| Formula | Space group | System | Theory | Remark | Result |
|---|---|---|---|---|---|
| Sc4Ru3Ga | R-3m | (10-10) surface, 5.2 Å film | hybrid DFT (HSE06) | - | calculated VBM–CBM gap 0.00 eV |
| MoPd$_2$Ge$_3$ | Pmc2$_1$ | - | PET-OMat-S (machine-learned potential) | - | volume 16.2 Å³/atom |
| Pb$_5$Se$_4$Te | I4/mmm | - | PET-OMat-S (machine-learned potential) | - | volume 31.2 Å³/atom |
| Hf$_2$PbC MAX phase | - | - | DFT (r2SCAN) | - | volume 17.9 Å³/atom |
| (11$\bar{2}$0) hexagonal Gd$_2$O$_2$S surface | - | 3.8 Å thick film | hybrid DFT (HSE06) | - | CBM depth below vacuum 1.86 eV |
| Cs$_2$NH$_5$ | Cm | - | DFT-LDA | - | volume 17.9 Å³/atom |
| InSn3Se4 | P4/mmm | (110) surface, 11.8 Å film | PET-OMat-S (machine-learned potential) | - | E$_{surf}$ 0.10 J/m² |
| Zr$_3$RuZn$_2$ | P$\bar{3}$m1 | - | r²SCAN+SOC | - | calculated VBM–CBM gap 0.00 eV |
| TaFeGe | P$\bar{6}$2m | germanium-site aluminum (next to 6 Fe and 3 Ta), 16.7% Al substitution | optB88-vdW | doubtful: the result may owe much to the strain of another method's geometry | electronic density of states near the Fermi level (within about 0.4 eV) 0.509 states/eV per atom; total magnetic moment per cell 8.401 μ_B |
| AgAl | P-3 | neutral Ag-on-Al antisite, 36-atom cell | DFT (r2SCAN) | - | average outward relaxation of the first-neighbor shell around the defect 0.020 angstrom; greatest distance moved by any host atom 0.136 angstrom |
| (1 1 0) NaCoF$_3$ surface | Cmcm | 11.4 Å thick film | DFT (r2SCAN) | - | magnetic moment 0.60 μB/atom |
| Hf$_5$TiMo$_2$C$_4$N$_4$ | C2 | - | DFT (r2SCAN) | - | volume 11.3 Å³/atom |
| (0 1 0) MgPt$_2$Si$_2$ surface | C2/m | 3.4 Å thick film | hybrid DFT (HSE06) | doubtful: it includes the strain energy of another functional's geometry | E$_{surf}$ 1.95 J/m² |
| hieratite (K$_2$SiF$_6$) | - | - | DFT (PBEsol) | doubtful | m$_h$* (harmonic average over directions) 5.513 m_0 |
| IrAsTe | - | (010) film, about 12 Å thick | optB86b-vdW | - | CBM depth below vacuum 4.65 eV |
| (1 0 0) MgNiO$_3$ surface | Pnma | 7.7 Å thick film | DFT (r2SCAN) | - | E$_{surf}$ 1.75 J/m² |